First-principles data

Compound & Space group & Case & Theory & Remark & Result \\
\hline
WSi2 & I4/mmm & Pd on W's site, rich limits set by the pure elements or spontaneous vacancies, ignoring other compounds & PBEsol on r²SCAN geometries & not checked against measurements; may not be converged with the cell's size & Pd impurity formation energy in the W-rich limit, referenced to bulk Pd 1.79 eV; Pd impurity formation energy in the Si-rich limit, referenced to bulk Pd 0.45 eV \\
IrAl & Pm-3m & Sn on Al's site & optB86b-vdW on r²SCAN geometries & not checked against measurements & dissolution energy of Sn with elemental bulk Sn and Al as reference states 3.22 eV \\
RuTi & Pm-3m & Ta on Ti's site & RPBE on r²SCAN geometries & not checked against measurements & dissolution energy of Ta with elemental bulk Ta and Ti as reference states 0.56 eV \\
TiC & Fm-3m & Ir on C's site & optB86b-vdW on r²SCAN geometries & not checked against measurements & Ir impurity formation energy, referenced to bulk Ir and diamond 5.80 eV \\
niobium disilicide & P6_222 & substitutional Hf impurity at the Nb site (Hf_Nb) & RPBE on r²SCAN geometries & not checked against measurements & dissolution energy of Hf with elemental bulk Hf and Nb as reference states 0.23 eV \\
an extra Rh atom in amorphous ZrSiO4 & - & charge -1, Fermi level at mid-gap, mean over cells' lowest sites & PBEsol on r²SCAN geometries & not checked against measurements; a learned potential made the glass & dissolution energy relative to bulk Rh 3.57 eV; incorporation energy relative to an isolated Rh atom -3.11 eV \\
osmium & P6_3/mmc & substitutional Sc dopant (Sc_Os) & RPBE on r²SCAN geometries & not checked against measurements & dissolution energy of Sc, referenced to bulk Sc 0.03 eV \\
tantalum diboride & P6/mmm & substitutional Bi impurity at the B site (Bi_B) & RPBE on r²SCAN geometries & not checked against measurements & dissolution energy of Bi with elemental bulk Bi and B as reference states 12.80 eV \\
vanadium nitride & P-6m2 & substitutional Cr impurity at the vanadium site (Cr_V), element-rich limits at μ_i = μ_i(pure element) or where a vacancy formation energy reaches zero, other compounds neglected & PBEsol on r²SCAN geometries & not checked against measurements & Cr impurity formation energy in the V-rich limit, referenced to bulk Cr 0.98 eV; Cr impurity formation energy in the N-rich limit, referenced to bulk Cr -1.78 eV \\
Si-rich hydrogenated amorphous silicon nitride (a-SiN:H, 13 at.% H, Si52N56H16 supercell) & - & one triplet O2 molecule, min.-energy site, 1 cell, d(center–nearest atom) = 2.16 Å in pristine glass, min. contact d(O···H) = 2.08 Å & rev-vdW-DF2 on r²SCAN+rVV10 geometries & not checked against measurements; the glass is a bond-switching model; the search can miss sites where the gas takes an electron or reacts & energy of solution from the gas phase (negative if energetically favourable) -0.03 eV \\
Ta2AlC & P6_3/mmc & substitutional Ir impurity at the Ta site (Ir_Ta) & RPBE on r²SCAN geometries & not checked against measurements & dissolution energy of Ir with elemental bulk Ir and Ta as reference states 1.90 eV \\
non-crystalline La2Si2O7 & - & one Kr atom, min.-energy site, 1 cell, d(center–nearest atom) = 2.61 Å in pristine glass, min. contact d(Kr···O) = 2.85 Å & rev-vdW-DF2 on r²SCAN+rVV10 geometries & not checked against measurements; a learned potential made the glass & energy of solution from the gas phase (negative if energetically favourable) 0.48 eV \\
diniobium nitride & P-31m & substitutional Sb impurity at the N site (Sb_N), lowest-energy inequivalent site & RPBE on r²SCAN geometries & not checked against measurements & solution energy of Sb relative to bulk Sb and N2 8.03 eV \\
niobium carbide & Fm-3m & substitutional Pd impurity at the Nb site (Pd_Nb) & r2SCAN & not checked against measurements & dissolution energy of Pd with elemental bulk Pd and Nb as reference states 4.62 eV \\
Sn interstitial in a-HfO2 & - & charge state +1, E_F at midgap, averaged over the lowest-energy site of each cell & r²SCAN+rVV10 on r²SCAN geometries & not checked against measurements; a learned potential made the glass; an electronic state is unsure; the glass settled further in some cells & dissolution energy relative to bulk Sn 1.22 eV; incorporation energy relative to an isolated Sn atom -2.17 eV \\
trinickel silicide & Pm-3m & P trapped at a vacancy of Si, relative to the defect-free crystal, P adjacent to 12 Ni, PH3 as P source and H2 as by-product, pure Si as reservoir for the removed Si & RPBE on rescaled r²SCAN geometries & not checked against measurements & E_sol (no ZPE) 0.84 eV; impurity solution energy after r2SCAN zero-point correction 0.65 eV \\